Simulation summary

α-AlF$_{3}$(01$\bar{1}$2) (CN = 5 site), reaction Al* + 3 F* + HI(g) → Al vacancy + AlF2I(g) + HF(g) at a top Al atom (originally bonded to 5 F), cell area 1.92 nm² | rev-vdW-DF2//r2SCAN+rVV10 (remark: r2SCAN+rVV10 missed its lab check on which materials etch) | net reaction energy per atom removed 5.10 eV
fluorinated α-Al$_{2}$O$_{3}$(0001) with 10.2×10¹⁴ F/cm², reaction Al* + 3 F* + Hacac(g) → Al vacancy + AlF2(acac)(g) + HF(g) at a top Al atom (originally bonded to 3 F and 3 O), rebuilt surface structure, A$_{cell}$ = 1.37 nm² | r2SCAN+rVV10 (remark: this method missed its lab check on which materials etch; the starting site has a lower form; the surface has many rebuilt forms, and lower ones may exist) | net reaction energy per atom removed 3.53 eV
bare MgO(100), reaction Mg* + 2 HCl(g) + CO(g) → Mg vacancy holding 2 H + MgCl2(CO)(g) at a top Mg atom (originally bonded to 5 O), 1.41 nm² cell | RPBE//r2SCAN+rVV10 (remark: not checked against measurements) | net reaction energy per atom removed 0.48 eV
amorphous form of AlOF, reaction Al* + 3 F* + 2 HNMe2(g) → Al vacancy + AlF(NMe2)2(g) + 2 HF(g) at a top Al atom (originally bonded to 4 F and 2 O), rebuilt surface structure, A$_{cell}$ = 1.39 nm² | RPBE//r2SCAN+rVV10 (remark: r2SCAN+rVV10 missed its lab check on which materials etch; one site of one small amorphous model) | net reaction energy per atom removed 5.15 eV
HfF4(100), reaction Hf* + 4 F* + 4 SiBr4(g) → Hf vacancy + HfBr4(g) + 4 SiFBr3(g) at a top Hf atom (originally bonded to 6 F), 1.52 nm² cell | ωB97M-V//r2SCAN+rVV10 (remark: r2SCAN+rVV10 missed its lab check on which materials etch) | net reaction energy per atom removed 2.31 eV
amorphous HfO$_{2}$ with 6.7 F/nm², reaction Hf* + 4 F* + Sn(acac)2(g) → Hf vacancy + HfF3(acac)(g) + SnF(acac)(g) at a top Hf atom (originally bonded to 5 F and 1 O), cell area 1.19 nm² | RPBE//r2SCAN+rVV10 (remark: r2SCAN+rVV10 missed its lab check on which materials etch; one patch of a glass that a learned potential made; the surface is metastable, as it has a lower form) | net reaction energy per atom removed 1.00 eV
ScF$_{3}$(100) surface at its five-coordinated site, reaction Sc* + 3 F* + 3 SiBr4(g) → Sc vacancy + ScBr3(g) + 3 SiFBr3(g) at a top Sc atom (originally bonded to 5 F), cell area 1.62 nm² | r2SCAN+rVV10 (remark: this method missed its lab check on which materials etch; the vacancy's form may be peculiar to r2SCAN+rVV10) | net reaction energy per atom removed 4.06 eV
β-phase ZrF$_{4}$($\bar{1}$11), reaction Zr* + 4 F* + 4 Sn(acac)2(g) → Zr vacancy + Zr(acac)4(g) + 4 SnF(acac)(g) at a top Zr atom (originally bonded to 6 F), cell area 1.80 nm² | ωB97M-V//r2SCAN+rVV10 (remark: r2SCAN+rVV10 missed its lab check on which materials etch) | net reaction energy per atom removed 1.89 eV